SiO2 glass of ordinary density modelled by the bond-switching method, one H2O molecule, at the transition state in the bottleneck of one simulation cell, within a ring of 7 Si and 7 O, centered 2.37 Å from the nearest atom of the unperturbed glass, shortest contact H···O 1.72 Å by r²SCAN+rVV10 (remark: the glass is a bond-switching model) -> rigid-host harmonic frequency ω of guest mode 7 (in descending order of frequency) 300 cm^-1, rigid-host harmonic frequency ω of guest mode 8 (in descending order of frequency) 260 cm^-1
organosilicate glass (SiCOH) with two methyl groups to three Si (modelled as Si27C18O45H54), one CH4 molecule, at one cell's lowest site, centred 2.58 Å from the nearest atom of the undisturbed glass, closest contact H to H 2.34 Å, at rest by r²SCAN+rVV10 (remark: the glass is a bond-switching model) -> guest harm. vib. freq. (highest, glass fixed) 3150 cm^-1, 2nd highest harmonic frequency of the guest (host atoms fixed) 3140 cm^-1, ω_harm of the guest (3rd highest mode, fixed host) 3130 cm^-1, rigid-host harmonic frequency ω of guest mode 4 (in descending order of frequency) 3010 cm^-1, rigid-host harmonic frequency ω of guest mode 5 (in descending order of frequency) 1550 cm^-1, rigid-host harmonic frequency ω of guest mode 6 (in descending order of frequency) 1540 cm^-1